DFT results

Ta3VC4 (Pm-3m); TM; DOS within ~0.2 eV of E_F: 0.435 states/eV per atom
V3S5Se (P3m1); r²SCAN+rVV10; DOS within ~0.2 eV of E_F: 0.251 states/eV per atom; spin polarisation near the Fermi level: -69.34 %; maximum local spin moment: 1.007 μB
orthorhombic WB; LAK; DOS within ~0.2 eV of E_F: 0.356 states/eV per atom; Fermi velocity averaged over the Fermi surface: 7.105 10⁵ m/s
InAlPSb (P2₁/m, #11), (001) biaxial strain, ε_∥ = +2%, ε_⊥ = 0; SG4; DOS within ~0.2 eV of E_F: 0.344 states/eV per atom
BaSrCaRuO₆ (F4̄3m, #216); LDA (remark: not the ground state); DOS within ~0.2 eV of E_F: 0.609 states/eV per atom; spin polarisation near the Fermi level: 32.93 %; maximum local spin moment: 0.542 μB
BaNi₂Ga₅ (Immm, #71); LDA; DOS within ~0.2 eV of E_F: 0.337 states/eV per atom
Fe6N (P-31m); PBEsol; DOS within ~0.2 eV of E_F: 1.018 states/eV per atom; spin polarisation near the Fermi level: -24.63 %; maximum local spin moment: 1.945 μB
BaCaN4 (C2); WC; DOS within ~0.2 eV of E_F: 0.441 states/eV per atom
Pd6Se (R-3m), on the lattice of Pd6Te; SCAN; DOS within ~0.2 eV of E_F: 0.797 states/eV per atom
Ti₆Cd₂P (P6̄2m, #189); rSCAN; DOS within ~0.2 eV of E_F: 1.275 states/eV per atom
InTe₂ (P3̄m1, #164); r²SCAN; DOS within ~0.2 eV of E_F: 0.549 states/eV per atom; Fermi velocity averaged over the Fermi surface: 7.480 10⁵ m/s; Voigt–Reuss–Hill shear modulus: 13.51 GPa; VRH-averaged elastic modulus E: 37.07 GPa; elastic modulus C11: 75.39 GPa; elastic modulus C12: 37.63 GPa
YReCo4 (F-43m); r²SCAN+rVV10; DOS within ~0.2 eV of E_F: 0.963 states/eV per atom; spin polarisation near the Fermi level: -74.58 %; maximum local spin moment: 1.806 μB
CoNiP (P4/nmm); TM; DOS within ~0.2 eV of E_F: 0.188 states/eV per atom
PtLi₅ (C2/m, #12); optPBE-vdW; DOS within ~0.2 eV of E_F: 0.388 states/eV per atom
Zn₂LaSi₂ (P4/mmm, #123); vdW-DF2; DOS within ~0.2 eV of E_F: 0.324 states/eV per atom
Pt₇Pd (Fm3̄m, #225), (001) biaxial strain, ε_∥ = +2.25%, ε_⊥ = 0; r²SCAN; DOS within ~0.2 eV of E_F: 1.951 states/eV per atom; strain energy: 25.16 meV per atom; direction-averaged in-plane stress σ_ip (positive for tension): 10.80 GPa
NiF3 (Pm-3m); SOGGA; DOS within ~0.2 eV of E_F: 1.144 states/eV per atom; Fermi velocity averaged over the Fermi surface: 1.998 10⁵ m/s; Voigt–Reuss–Hill shear modulus: 55.33 GPa; VRH-averaged elastic modulus E: 142.1 GPa; elastic modulus C11: 269.2 GPa; elastic modulus C12: 30.18 GPa
Ga₃BN₂P₂ (P3m1, #156), 3 GPa; LDA+SOC; DOS within ~0.2 eV of E_F: 0.099 states/eV per atom
Sc₂BiS (R3̄m, #166); vdW-DF3-opt1; DOS within ~0.2 eV of E_F: 0.575 states/eV per atom; Fermi velocity averaged over the Fermi surface: 4.102 10⁵ m/s
SrY3Mg4 (P4/mmm); vdW-DF-cx; DOS within ~0.2 eV of E_F: 1.215 states/eV per atom; Voigt–Reuss–Hill shear modulus: 19.74 GPa; VRH-averaged elastic modulus E: 50.30 GPa; elastic modulus C11: 79.50 GPa; elastic modulus C12: 1.78 GPa; elastic modulus C13: 31.15 GPa
AuCuAgSn (Ama2, #40), lattice fixed to that of AuCuNiSn; r²SCAN; DOS within ~0.2 eV of E_F: 0.240 states/eV per atom
TaCu (Pm3̄m, #221); r²SCAN; DOS within ~0.2 eV of E_F: 0.365 states/eV per atom
Sc₄PtNi₂Al (R3̄m, #166), (0001) plane strained biaxially by -1%; r²SCAN+SOC; DOS within ~0.2 eV of E_F: 0.620 states/eV per atom
CuCoSn₄ (I422, #97); PBEsol; DOS within ~0.2 eV of E_F: 0.593 states/eV per atom
TaAg₂ (Immm, #71); LAK (remark: doubtful); DOS within ~0.2 eV of E_F: 0.252 states/eV per atom
ordered Tl₂S₀.₅Se₀.₅ (C2/m, #12), (010) plane strained biaxially by -1.6%; r²SCAN+rVV10; DOS within ~0.2 eV of E_F: 0.067 states/eV per atom
MgIrCuZn (Pmmm, #47); LDA; DOS within ~0.2 eV of E_F: 0.284 states/eV per atom; Fermi velocity averaged over the Fermi surface: 6.811 10⁵ m/s
Ag₃Ga₂ (C2/m, #12); PBEsol; DOS within ~0.2 eV of E_F: 0.273 states/eV per atom
MnPt₃ (P6₃/mmc, #194), lattice fixed to that of MnFe₃; PBEsol (remark: doubtful); DOS within ~0.2 eV of E_F: 1.145 states/eV per atom
ZrVS₃Se (Pm, #6), +0.75% [010] uniaxial strain; rVV10; DOS within ~0.2 eV of E_F: 0.520 states/eV per atom; spin polarisation near the Fermi level: 88.83 %; maximum local spin moment: 1.075 μB; strain energy: 0.401 meV per atom; uniaxial stress (+ tensile, − compressive): 0.701 GPa
Cr₂Pd₃Pt₅ (Pm, #6), (001)-layered antiferromagnetic order; r²SCAN+rVV10; DOS within ~0.2 eV of E_F: 1.115 states/eV per atom; maximum local spin moment: 3.235 μB; total energy with respect to the ferromagnetically initialized calculation: -149.1 meV per Cr atom
La₂Ni₂SnSiAs₂ (P4mm, #99), (001) plane strained biaxially by +0.5%; r²SCAN+SOC; DOS within ~0.2 eV of E_F: 0.574 states/eV per atom